r²SCAN+D3(BJ) run on LiBi3O4At2 (Amm2), (110) surface, 7.9 Å film finished: electron affinity (EA) = 3.12 eV
r2SCAN run on BaHfP2O8 (C2/m), Ge substituting for P, 1 in 6 finished: calculated widest DOS gap near the Fermi level EF = 4.799 eV, calculated HOMO-LUMO energy gap ΔEHL = 0.848 eV
r²SCAN+rVV10 run on BaLaO (P4/nmm, tetragonal), substitutional S impurity at the O site, 1 in 8 finished: DOS within ~0.4 eV of EF = 1.143 states/eV per atom
r2SCAN run on MnCo2Ga4 (P4/mmm), neutral Mn vacancy, 28-atom cell (remark: doubtful) finished: DOS within ~0.4 eV of EF = 0.488 states/eV per atom, maximum local spin moment = 3.327 Bohr magnetons
LDA run on AgAlO2 (Pna21), H substituting for O (2-fold site), 1 in 16 (remark: doubtful: it includes the strain energy of another functional's geometry) finished: substitution energy = 5.03 eV
r2SCAN run on Ga2MgN4Sn (I-42m, tetragonal), substitutional vanadium impurity at the Sn site, 1 in 4 finished: substitution energy = -2.05 eV
r2SCAN run on AlB2-type chromium diboride(10-11) slab (P6/mmm, hexagonal), 5.8 Å film finished: DOS within ~0.2 eV of EF = 0.409 states/eV per atom, spin polarisation of the electronic states near the Fermi level = -26.68 %, maximum local spin moment = 1.274 Bohr magnetons
SG4 run on GeSc5Te5(100) slab (C2/m, monoclinic), 18.1 Å film finished: work function Φ = 3.92 eV